DFT results

Within r²SCAN, RhPdCuAl (F-43m, cubic) is found to have a plasma frequency of 5.22 eV, a rms Fermi velocity of 8.37 ×10⁵ m/s and a resistivity times mean free path of 15.1 ×10⁻¹⁶ Ω m². MgPtBi (F-43m, cubic) was studied in r²SCAN, where its plasma frequency equals 5.95 eV, its rms Fermi velocity equals 9.09 ×10⁵ m/s and its resistivity times mean free path equals 13.1 ×10⁻¹⁶ Ω m².